Simulation summary

compound  method  base-10 logarithm of the contact resistivity in Ω·cm²
In for Ge in plane 3 (site 5, with 2 Ge and 2 Si as neighbours) at a contact of amorphous Ti0.50(Si,Ge)0.50 on Si0.5Ge0.5, wide sample 7  a tunnelling model on r2SCAN (VASP, relaxed)  -9.24
Ga substituting for Si on the film side of the interface between Si and amorphous Ti0.50Si0.50 (sample 15, site 10, coordinated by 6 Ti and 2 Si)  a tunnelling model on r2SCAN (our DFT code, on VASP's structure)  -8.96
P for Si in plane 3 (site 1, with 4 Si as neighbours) at a contact of amorphous Ti0.33Si0.67 on Si, sample 4  a tunnelling model on r2SCAN (VASP, relaxed)  -9.51
As for Si in plane 4 (site 1, with 4 Si as neighbours) at a contact of amorphous Ti0.50Si0.50 on Si, sample 11  a tunnelling model on r2SCAN (VASP, relaxed)  -9.45
B for Si in the film (site 11, with 7 Ti and 2 Si as neighbours) at a contact of amorphous Ti0.50Si0.50 on Si, sample 7  a tunnelling model on HSE06 + spin-orbit coupling  -8.51
wide sample 3 of the contact of amorphous Ti0.50Si0.50 on silicon with Si replaced by Al at plane 5, site 3 (4 Si neighbours)  a tunnelling model on HSE06 + spin-orbit coupling  -8.77
P substituting for Si in atomic plane 5 of the interface between amorphous Ti0.33(Si,Ge)0.67 and Si0.5Ge0.5 (site 1, coordinated by 1 Ge and 3 Si, sample 4)  a tunnelling model on HSE06 (our DFT code, unrelaxed)  -9.53
substitutional B on Ge site 3 (4 Ti and 3 Si neighbors) in the amorphous Ti0.50(Si,Ge)0.50 contact film on Si0.5Ge0.5 (wide sample 3)  a tunnelling model on r2SCAN (VASP, unrelaxed)  -9.06
sample 1 of the contact of amorphous Co0.50Si0.50 on silicon with Si replaced by P at plane 4, site 2 (4 Si neighbours)  a tunnelling model on HSE06 + spin-orbit coupling  -9.27
Se for Si in plane 2 (site 4, with 2 Ti and 3 Si as neighbours) at a contact of amorphous Ti0.50Si0.50 on Si, sample 23  a tunnelling model on r2SCAN (VASP, relaxed)  -9.36
C substituting for Ge in plane 2 (site 5, 3 Ge and 1 Si neighbors) at the a-Ti0.50(Si,Ge)0.50/Si0.5Ge0.5 interface, wide sample 9  a tunnelling model on r2SCAN (our DFT code, unrelaxed)  -8.78
Ga for Si in plane 3 (site 2, with 1 Ge and 3 Si as neighbours) at a contact of amorphous Ti0.50(Si,Ge)0.50 on Si0.5Ge0.5, sample 13  a tunnelling model on HSE06 (our DFT code, unrelaxed)  -9.13
indium replacing silicon at site 1 (surrounded by 1 Hf and 4 Si) in atomic plane 2 of sample 3 of an amorphous Hf0.50Si0.50 contact on silicon  a tunnelling model on r2SCAN (VASP, relaxed)  -8.84
Ga substituting for Si in atomic plane 4 of the interface between amorphous Ni0.50(Si,Ge)0.50 and Si0.5Ge0.5 (site 2, coordinated by 2 Ge and 2 Si, sample 1)  a tunnelling model on r2SCAN (VASP, relaxed)  -9.42
antimony replacing silicon at site 4 (surrounded by 2 Ni and 3 Si) in atomic plane 2 of sample 1 of an amorphous Ni0.50Si0.50 contact on silicon  a tunnelling model on r2SCAN (VASP, relaxed)  -9.26
substitutional Sb on Si site 1 (1 Ge and 3 Si neighbours) in plane 4 of the a-Ti0.50(Si,Ge)0.50/Si0.5Ge0.5 contact (wide sample 6)  a tunnelling model on HSE06 + spin-orbit coupling  -9.14